{"compound": "a-In-Zn-O (cation ratio In:Zn = 5:1)", "system": "O atom (bonded to 2 In and 2 Zn; 2.50 Å from the defect) at an O vacancy holding one H (charge +1; as H on metal; the missing O was bonded to 3 In and 1 Zn; nearest metals In at 1.8 Å, In at 2.0 Å, Zn at 2.2 Å, In at 2.4 Å and In at 3.4 Å)", "method": "HSE06 on r2SCAN geometries", "remark": "such values missed their lab check; a learned potential made the glass; includes a lasting rearrangement of the glass; the sign means little, as η is near 1", "NQCC C_Q for ¹⁷O [MHz]": -3.22}
{"compound": "regular Si atom (as a self-trapping site) near the interface of SiO2 on the polar faces of 4H-SiC (model 3)", "system": "a-SiO2/4H-SiC(0001) Si-face, interface 1, 2.6 Å into the a-SiO2, site bonded to 4 O", "method": "HSE06", "remark": "one site in one model; shallow levels aren't counted", "charge state stable throughout the bandgap of 4H-SiC [e]": 0.00}
{"compound": "monoclinic ZrO2", "system": "defect pair of Ge incorporated on the Zr sublattice and Ge incorporated on the Zr sublattice, charge -1, spin 1/2, about C1 symmetry, nucleus: O with 3 Zr at 2.13 to 2.24 Å and 1 Ge at 2.41 Å, 2.41 Å from the atom with the most spin", "method": "HSE06", "remark": "this charge is never the stable one", "isotropic ¹⁷O hyperfine constant A_iso [MHz]": -50.2, "¹⁷O dipolar hyperfine coupling T (A∥ = a_iso + 2T) [MHz]": -12.2, "¹⁷O quadrupole coupling constant [MHz]": -0.74, "ηQ": 0.89, "site spin magnetisation (Voronoi-cell integration) [electrons]": 0.086, "s-projected spin magnetization within the atom's PAW sphere [electrons]": 0.006}
{"compound": "short-circuited TiN(111)/wz-Al0.67Sc0.33N(0001)/TiN(111) heterostructure with each electrode terminated by its Ti plane", "system": "8 cation planes thick, ordered alloy with zigzag chains of the rarer cation, rock-salt TiN strained to fit the film, abrupt single-domain model, with Sc in place of all the outermost cations at its top interface, polarized toward the top interface, at the interface that the polarization points toward", "method": "r2SCAN+rVV10", "remark": "not checked against measurements; the electrode is strained by up to 5.6%; the film reconstructed here", "interfacial N–Ti contact density (N in the film, Ti in the electrode) [per nm²]": 10.9, "minimum distance between N in the film and Ti in the electrode [angstrom]": 2.12, "average N(film)–Ti(electrode) bond length [angstrom]": 2.12, "interfacial Sc–Ti contact density (Sc in the film, Ti in the electrode) [per nm²]": 43.4, "minimum distance between Sc in the film and Ti in the electrode [angstrom]": 2.92, "average Sc(film)–Ti(electrode) bond length [angstrom]": 3.45}
{"compound": "hydroxylated β-Ga2O3(010) facet with 5.8 terminal OH and 5.8 bridging OH per square nanometre", "system": "reaction O-H* + ZnEt2 → O-ZnEt* + C2H6 (first ligand exchange), periodic cell with a 1.37 nm² cross section", "method": "r2SCAN+rVV10", "zero-point energy correction to the activation barrier from the adsorbed state [eV]": -0.13, "zero-point energy of the transition state relative to that of the isolated reactants [eV]": -0.13, "zero-point energy correction to the adsorption energy before reaction [eV]": 0.00, "zero-point energy correction to the reaction energy (separated reactants to separated products) [eV]": -0.01}
{"compound": "Ta(110) (clean surface)", "system": "surface Ta atom (bonded to H and 10 Ta, and to C of the adsorbate; level with the adsorbate-free surface's top heavy atom; one of 3 alike) beside reacted GaMe3 (split into CH3Ga (on Ta) and 2 × CH3 (on Ta)), 0.81 nm⁻² coverage", "method": "PBEsol ΔSCF on r2SCAN+rVV10 geometries", "remark": "its lab check passed, but had no case like this; other products may be lower", "Ta 4f7/2 binding energy (referenced to the Fermi level, calibrated to one measured line) [eV]": 22.03, "EB(Ta 4f7/2) − EB(substrate Ta 4f7/2) [eV]": 0.46}
{"compound": "m-HfO2", "system": "defect pair of Ti incorporated on the Hf sublattice and H at an interstitial site, spin-polarized, total moment 1 μB at charge state -2 and 2 μB at charge state -3", "method": "DD-r2SCAN", "remark": "the pair isn't bound at some charges; such values missed their lab check", "E_abs for electron photoemission to the conduction band from q = -3 (vertical) [eV]": 1.77}
{"compound": "an extra Ir atom in amorphous ZrO2", "system": "charge +1, Fermi level at mid-gap, mean over cells' lowest sites", "method": "PBEsol on r2SCAN geometries", "remark": "not checked against measurements; a learned potential made the glass", "solution energy referenced to bulk Ir [eV]": 2.45, "solution energy with a gas-phase Ir atom as reference [eV]": -5.92}
{"compound": "amorphous In-Ga-Zn oxide (In:Ga:Zn = 1:1:2)", "system": "H atom (of a hydroxyl; nearest O at 0.982 and 2.07 Å; its O has Ga at 1.93 Å (which has 4 O), Zn at 2.06 Å (4 O), In at 2.31 Å (6 O)) at interstitial H (charge +1; as a hydroxyl; nearest metals Ga at 2.4 Å, Zn at 2.5 Å, Ga at 2.7 Å, Zn at 2.8 Å and In at 2.9 Å)", "method": "LAK on r2SCAN geometries", "remark": "such values missed their lab check, which had only other elements; a learned potential made the glass", "nuclear quadrupole coupling constant C_Q of ²H [MHz]": 0.246, "asymmetry parameter η of the electric field gradient tensor": 0.01}
{"compound": "low quartz (SiO2)", "system": "defect pair of Hf incorporated on the Si sublattice and S incorporated on the O sublattice, charge -1, spin 1/2, about C1 symmetry, nucleus: O with 2 Si at 1.61 to 1.62 Å, 3.39 Å from the atom with the most spin", "method": "r2SCAN on HSE06 geometries", "remark": "this charge is never the stable one; in a test radical the isotropic part was over 25% off the all-electron value", "isotropic ¹⁷O hyperfine constant A_iso [MHz]": -14.6, "¹⁷O dipolar hyperfine coupling T (A∥ = a_iso + 2T) [MHz]": -1.20}
{"compound": "MeOH adsorbed on hydroxylated tetragonal SrTiO3(001), SrO-ended, with 3.3 OH that bridge two Sr and 3.3 lattice OH per nm²", "system": "associative (non-dissociative) adsorption at 0.83 nm⁻²", "method": "rev-vdW-DF2//r2SCAN+rVV10", "remark": "not checked against measurements; the real surface's reconstruction is left out; the surface is metastable, as it has a lower form", "electronic adsorption energy ΔE_ads, exothermic negative [eV]": -0.96}
{"compound": "bare Ir(111)", "system": "band of the scissor of CH2 bonded to C and Zn (one mode per cell) at the reacting site after the step ZnEt2 → ZnEt* + Et*, 1.0 nm² cell", "method": "r2SCAN+rVV10", "remark": "such values missed their lab check in r2SCAN+rVV10; noisy force constants; the product may have lower forms", "harmonic wavenumber [cm⁻¹]": 1435}
{"compound": "reaction AlH2(EtCp)* → AlH(EtCp)* + H* on Al-terminated NiAl(100)", "method": "harmonic transition-state theory on r2SCAN+rVV10//rev-vdW-DF2", "remark": "the same calculation in rev-vdW-DF2 missed its lab check on barriers; an adsorbate's ring lies on the surface, and has nearly left its metal", "log₁₀ of the forward rate constant kf (s⁻¹) at 200 °C": 6.2, "log₁₀ of the forward rate constant kf (s⁻¹) at 300 °C": 7.5, "log₁₀ of the forward rate constant kf (s⁻¹) at 400 °C": 8.4, "log10(k_rev/s⁻¹) at 300 °C, per site at unit coverages": 6.9}
{"compound": "O-vacancy defect near the interface between Si4O5N2 and Si(001)", "system": "4.7 Å into the amorphous Si4O5N2 from interface 1, total charge 0, reaction: among the atoms of Si-Si + HF, a step that breaks F-H and forms Si-H and Si-F", "method": "HISS", "remark": "one path at one site in one model; the products have a lower arrangement; not checked against measurements", "FS energy referenced to the separated reactants, neutral site and gas-phase HF [eV]": -4.09}
{"compound": "melt-quenched amorphous InGaZnO4 (quench rate 3 K/ps)", "system": "O atom (bonded to 2 In and 2 Ga at 1.92 to 2.37 Å), quenched sample no. 6, free of defects", "method": "LAK on r2SCAN geometries", "remark": "such values missed their lab check; a learned potential made the glass", "NQCC C_Q for ¹⁷O [MHz]": -2.07}
{"compound": "bare bixbyite In2O3(111)", "system": "reaction InCl3(THF)* + THF(g) → InCl3(THF)2* at a top In atom (originally bonded to 5 O), 1.78 nm² cell", "method": "r2SCAN+rVV10", "remark": "not checked against measurements; a state may be metastable", "reaction energy of the ligand's uptake [eV]": -0.97}
{"compound": "amorphous Ga-Zn oxide (Ga:Zn = 2:1)", "system": "Ga atom (neighbours O at 1.83, 1.84 and 1.91 Å; H at 1.64 Å; nearest metal Zn at 3.16 Å; 1.64 Å from the defect) at interstitial H (charge -1; as H on metal; nearest metals Ga at 1.6 Å, Zn at 1.8 Å, Zn at 3.0 Å, Ga at 3.4 Å and Ga at 3.4 Å)", "method": "HSE06 on r2SCAN geometries", "remark": "such values missed their lab check; a learned potential made the glass; usually not the lowest form at this charge", "C_Q(⁷¹Ga) [MHz]": 18.0, "asymmetry parameter η of the electric field gradient tensor": 0.44}
{"compound": "non-crystalline GeS2", "system": "reaction S-S + H2O → S-OH + H-S of one molecule with one S-S bond, at one 2.02 Å bond picked as typical, with the attacked S bonded to 1 S and 1 Ge, and the leaving S to 1 S and 1 Ge at an angle of 105° to the bond, in the product", "method": "r2SCAN+rVV10", "remark": "a learned potential made the glass", "distance d between the S at the site of attack and the leaving S [angstrom]": 2.98, "S···O separation of the attacked centre and the guest molecule's O [angstrom]": 1.67, "distance between the O of the molecule and the transferred H [angstrom]": 4.82, "distance between the leaving-group sulfur and the transferring hydrogen [angstrom]": 1.36}
{"compound": "rutile SnO2", "system": "defect pair of Ta incorporated on the Sn sublattice and a Sn vacancy, charge -2, spin 1/2, about C1 symmetry, nucleus: O with 2 Sn at 2.07 to 2.10 Å, with the most spin", "method": "DD-PBE0 on HSE06 geometries", "isotropic ¹⁷O hyperfine constant A_iso [MHz]": -49.8, "¹⁷O dipolar hyperfine coupling T (A∥ = a_iso + 2T) [MHz]": -134, "¹⁷O quadrupole coupling constant [MHz]": -14.3, "site spin magnetisation (Voronoi-cell integration) [electrons]": 0.913}
{"compound": "solution-phase equilibrium [Fe(C10H12N2O8)(H2O)]⁻ ⇄ [Fe(C10H12N2O8)(OH)]²⁻ + H⁺ (solvent: water)", "system": "ligand, in any protonation state: ethylenediaminetetraacetate", "method": "PBE0-D3(BJ)/SMD//B3LYP-D4 with 12 explicit outer waters", "remark": "the same calculation in ωB97M-V/SMD missed its lab check; the method's mean absolute error on like measurements is 2.2 log units", "acid dissociation constant (pKa) at 25 °C": 9.6}
{"compound": "cubic Y2O3", "system": "Ni incorporated on the Y sublattice, charge -2, spin 1/2, on the Y site with 6 O at a mean 2.28 Å, about C1 symmetry, nucleus: O with 1 Ni at 2.06 Å and 3 Y at 2.22 to 2.29 Å, 2.06 Å from the atom with the most spin", "method": "HSE06", "net p-electron spin within the atom's projector augmented-wave sphere [electrons]": 0.014}
{"compound": "GaMe3 adsorbed on AlN(10-10), with one OH on each top Al and one H on each top N", "system": "coverage 1.08 per nm², intact", "method": "HSE06-D3//r2SCAN+rVV10", "remark": "not checked against measurements; the surface is metastable, as it has a lower form", "electronic adsorption energy ΔE_ads, exothermic negative [eV]": -1.00}
{"compound": "In-site-doped InSb (F-43m) with 4.5×10²⁰ Be atoms per cm³ (3.12% of that sublattice)", "system": "periodic dopant array, charge state q = 0, cell fixed to the undoped r2SCAN+rVV10 lattice, no SOC", "method": "r2SCAN", "remark": "the same calculation in HSE06 missed its lab check", "increase in the optical gap ΔEg,opt (undoped host, rigid bands, equal hole density) [eV]": 0.404, "optical effective mass of the undoped host at the same hole concentration in the rigid-band approximation [m_0]": 0.375, "bare plasma frequency ωp of the pristine host under rigid-band p-type doping to the same carrier density [eV]": 1.29}
{"compound": "amorphous mixed oxide of indium, gallium and zinc in the atomic proportions 5:1:3", "system": "O atom (bonded to 3 In and 1 Zn; 2.48 Å from the defect) at interstitial H (charge +1; as a hydroxyl; nearest metals Zn at 2.6 Å, In at 2.6 Å, In at 2.7 Å, In at 2.7 Å and In at 2.8 Å)", "method": "HSE06 on r2SCAN geometries", "remark": "such values missed their lab check; a learned potential made the glass; the sign means little, as η is near 1", "NQCC C_Q for ¹⁷O [MHz]": 2.04}
{"compound": "the gas-phase dissociative ionization e⁻ + NbF4(NHtBu) → NbF3(NHtBu) + F⁺ + 2 e⁻", "method": "PBE0-D3(BJ)//ωB97X-D3(BJ)", "remark": "not checked against measurements", "thermochemical threshold at 0 K [eV]": 22.53}
{"compound": "4H-SiC (P63mc) with a substitutional Mn concentration of 1.3×10²¹/cm³ (2.78% of Si lattice sites)", "system": "neutral impurity under periodic boundary conditions, cubic-like (k) site surrounded by 4 C, site-symmetry group 3m, cell held at the undoped r2SCAN lattice, without spin-orbit coupling", "method": "TASK on r2SCAN geometries", "remark": "not checked against measurements; another form is close in energy, and other methods may prefer it", "host-core-aligned shift of the valence band maximum (VBM) with doping [eV]": -0.110, "spectral weight retained by the valence band edge [%]": 82, "percentage contribution of manganese to the valence band maximum (VBM) [%]": 1.7, "minority-spin VBM minus majority-spin VBM [eV]": 0.041, "doping-induced conduction band edge shift (aligned at the host cores) [eV]": 0.028, "conduction-band-edge spectral weight after doping [%]": 86}
{"compound": "GaN", "system": "defect pair of B incorporated on the Ga sublattice and Mn incorporated on the Ga sublattice, charge +1, spin 3/2, about C1 symmetry, nucleus: Ga with 4 N at 1.94 to 1.98 Å, 3.12 Å from the atom with the most spin", "method": "HSE06", "remark": "the isotropic part lacks core polarization", "Fermi contact term for ⁶⁹Ga [MHz]": 27.1, "anisotropic part (A∥ − a_iso)/2 of the ⁶⁹Ga hyperfine interaction [MHz]": 1.55}
{"compound": "aqueous-phase reaction [Hf(OH)2(H2O)6]²⁺ + C7H6O3 → [Hf(C7H4O3)(H2O)6]²⁺ + 2 H2O", "system": "ligand, in any protonation state: salicylate", "method": "PBE0-D3(BJ)/SMD//B3LYP-D4 with no outer waters", "remark": "not checked against measurements, and ωB97M-V/SMD's mean absolute error on binding constants is 9.3 log units", "log10 equilibrium constant (25 °C)": 5.3}
{"compound": "Si2Cl6 + bare wurtzite ZnO(10-10) system", "system": "associative (non-dissociative) adsorption at 0.75 nm⁻²", "method": "RPBE-D3//r2SCAN+rVV10", "remark": "not checked against measurements; at best metastable, as a reacted form is lower in r2SCAN+rVV10", "electronic adsorption energy ΔE_ads, exothermic negative [eV]": -1.93}
{"compound": "ferroelectric o-phase (Pca21) Hf0.5Zr0.5O2 (001) layer between two grounded Mo (110) contacts", "system": "8 cation planes thick, ordered alloy, bcc Mo strained to fit the film, abrupt single-domain model, polarization relative to cubic fluorite, Ti replacing the metal in the top electrode's first plane, P pointing away from the top interface", "method": "r2SCAN+rVV10", "remark": "the same calculation in HSE06 missed its lab check", "electron barrier Φe at the interface with negative bound polarization charge [eV]": 1.06, "conduction-band offset from the electrode Fermi level (P toward the interface) [eV]": 1.62, "hole Schottky barrier height with polarization pointing away from the interface [eV]": 3.56, "EF − EV at the interface that the polarisation points towards [eV]": 2.99}
{"compound": "the reaction Si3H8* → SiH3SiH2* + SiH3* on Si-terminated NbSi2(10-12) precovered with 6.5 Br per nm²", "system": "1.53 nm² cell", "method": "harmonic transition-state theory on RPBE//rev-vdW-DF2", "remark": "the surface itself rearranges; the layer rearranges into a higher form than its reference, and a lower one may exist; only an estimate, as no saddle converged", "log10(sr) at 300 °C, with sr the reactive sticking coefficient without blocking by the layer": -40.5}
{"compound": "alpha-Al2O3", "space_group": "R-3c", "system": "Cl on O's site next to Zr on Al's site, charge 0, spin 1, about C1 symmetry, nucleus: Al with 5 O at 1.77 to 2.04 Å and 1 Cl at 2.11 Å, 4.0 Å from the atom with the most spin", "method": "DD-PBE0 on HSE06 geometries", "remark": "the ground state is unsure; the isotropic part lacks core polarization", "²⁷Al isotropic hyperfine coupling constant [MHz]": 31.2, "²⁷Al anisotropic hyperfine constant b (A∥ = a + 2b) [MHz]": 1.61}